Simulation summary

DFT (PBE) gives ordered Nb0.5Ta0.5VO4 [No. 6] a net spin moment of 0.3 μB/atom.